Simulation summary

Calculations on a neutral H interstitial defect (H_i) in orthorhombic titanium monosilicide (space group Cmmm) (32-atom supercell) with rSCAN yield a mean density of states in a window of roughly ±0.4 eV centred on EF of 0.535 states/eV per atom.
With GGA-PBEsol, we obtain for a Ti substitutional on Nb (TiNb) (site 2 of 3) in hexagonal TaNb5N6 (space group P-6m2) (6.67% Ti-doped) a mean density of states in a window of roughly ±0.4 eV centred on EF of 0.217 states/eV per atom.
Calculations on orthorhombic Au2PbP2 (space group Cmcm) with WC yield a mean density of states in a window of roughly ±0.4 eV centred on EF of 0.302 states/eV per atom.
Calculations on C substituting for N (site 1 of 4) in Ti6NbN7 (space group R-3m) (14.3% C) with GGA-PBE yield a mean density of states in a window of roughly ±0.4 eV centred on EF of 0.422 states/eV per atom.
Calculations on an Al substitutional on Ge (AlGe) in orthorhombic TiGeSi (space group Imm2) (11.1% Al-doped) with r²SCAN yield a mean density of states in a window of roughly ±0.4 eV centred on EF of 0.487 states/eV per atom.
Calculations on a Lu substitutional on Sc (LuSc) in cubic Laves phase ScIr2 (substitution level 1/8) with r2SCAN+rVV10 yield a mean density of states in a window of roughly ±0.4 eV centred on EF of 0.733 states/eV per atom.
Calculations on ZrSi2-type hafnium disilicide with optB88-vdW yield a mean density of states in a window of roughly ±0.4 eV centred on EF of 0.261 states/eV per atom.
With WC, we obtain for Hf8C5 (space group R-3m) a mean density of states in a window of roughly ±0.4 eV centred on EF of 0.392 states/eV per atom.
With GGA-PBEsol, we obtain for orthorhombic TaNb2CN2 (space group Immm) a mean density of states in a window of roughly ±0.4 eV centred on EF of 0.414 states/eV per atom.
Calculations on rock-salt AlAs (space group Fm-3m) with GGA-PBE yield a mean density of states in a window of roughly ±0.4 eV centred on EF of 0.391 states/eV per atom.
Calculations on Co substituting for Mn in MnFe2NiB2 (space group Fmm2) (1 in 6) with r²SCAN yield a mean density of states in a window of roughly ±0.4 eV centred on EF of 0.505 states/eV per atom, a spin polarisation near the Fermi level of -16.64 %, a total magnetic moment per cell of 42.74 μB and a largest local spin magnetic moment μ_spin of 2.624 μB.
With GGA-PBEsol, we obtain for orthorhombic Hf2NbC3 (space group Immm) a mean density of states in a window of roughly ±0.4 eV centred on EF of 0.248 states/eV per atom, a largest normal-mode wavenumber at the simulation cell's Brillouin-zone center of 658.4 1/cm, a Drude ħω_p (rms average over x, y and z) of 5.307 eV, an orientation-averaged ρλ product of 12.34 10⁻¹⁶ Ω m² and an enthalpy of mixing ΔH_mix from the Fm-3m end members HfC and NbC of -17.63 meV/atom.
With GGA-PBEsol, we obtain for a Hf substitutional on Nb (HfNb) (site 1 of 2) in orthorhombic TiNb2CN2 (space group Imm2) (25% Hf-doped) a mean density of states in a window of roughly ±0.4 eV centred on EF of 0.375 states/eV per atom.
With GGA-PBEsol, we obtain for a Sn substitutional on Ga (SnGa) in cubic LiAg2Ga (space group Fm-3m) (substitution level 1/8) a mean density of states in a window of roughly ±0.4 eV centred on EF of 0.268 states/eV per atom.
With GGA-PBEsol, we obtain for a Mg substitutional on Ag (MgAg) in rhombohedral CoAg (space group R-3m) (substitution level 1/16) a mean density of states in a window of roughly ±0.4 eV centred on EF of 1.106 states/eV per atom, a spin polarisation near the Fermi level of -71.76 %, a total magnetic moment per cell of 26.57 μB and a largest local spin magnetic moment μ_spin of 1.784 μB.
Calculations on orthorhombic ordered Mo0.5W0.5Si2 (space group Cmmm) with GGA-PBEsol yield a mean density of states in a window of roughly ±0.4 eV centred on EF of 0.124 states/eV per atom.
Calculations on a P substitutional on S (PS) (site 3 of 4) in monoclinic ordered Ta0.75Nb0.25S2 (space group C2/m) (12.5% P-doped) with PBE+SOC yield a mean density of states in a window of roughly ±0.4 eV centred on EF of 0.437 states/eV per atom.
Calculations on orthorhombic VWN2 (space group Imm2) with optB86b-vdW yield a mean density of states in a window of roughly ±0.4 eV centred on EF of 0.501 states/eV per atom.
Calculations on a nanosheet of Nb3S3TeSe2 with GGA-PBE (remark: doubtful: the average over energy may be far from the value at the Fermi level itself, and can even change the other way) yield a mean density of states in a window of roughly ±0.4 eV centred on EF of 0.715 states/eV per atom.
Calculations on fluorite-type CoSi2 (space group Fm-3m) with GGA-PBEsol yield a mean density of states in a window of roughly ±0.4 eV centred on EF of 0.364 states/eV per atom.
Calculations on a Pb substitutional on Zr (PbZr) in rhombohedral HfZrCN (space group R3m) (6.25% Pb-doped) with r²SCAN yield a mean density of states in a window of roughly ±0.4 eV centred on EF of 0.170 states/eV per atom.
With GGA-PBEsol, we obtain for a nanosheet of GaSbTe3 a mean density of states in a window of roughly ±0.4 eV centred on EF of 0.317 states/eV per atom.
Calculations on rock-salt LaTe (space group Fm-3m) with GGA-PBEsol yield a mean density of states in a window of roughly ±0.4 eV centred on EF of 0.667 states/eV per atom.
With GGA-PBEsol, we obtain for a neutral C interstitial defect (C_i) in δ-hafnium nitride (32-atom supercell) a mean density of states in a window of roughly ±0.4 eV centred on EF of 0.255 states/eV per atom.